Calculated properties

Within HSE06 on r2SCAN geometries, an H atom (neighbours In at 1.94 Å (which has 4 O), In at 1.97 Å (5 O), In at 2.18 Å (4 O); nearest O at 2.46 and 2.47 Å) at an O vacancy holding one H (charge -1; as H on metal; the missing O was bonded to 3 In and 1 Zn; nearest metals In at 1.7 Å, Zn at 2.0 Å, In at 2.5 Å, In at 2.7 Å and In at 2.8 Å) in a-InGaZnO4 at a low density of 5.53 g/cm³ (remark: such values missed their lab check, which had only other elements; a learned potential made the glass; it may ionize in a larger cell; metals trap two of the electrons, and in HSE06 such forms are almost never as stable as charge +1; the sign means little, as η is near 1) is found to have a ²H quadrupole coupling constant C_Q of 0.024 MHz and an asymmetry parameter η of the electric field gradient tensor of 0.90.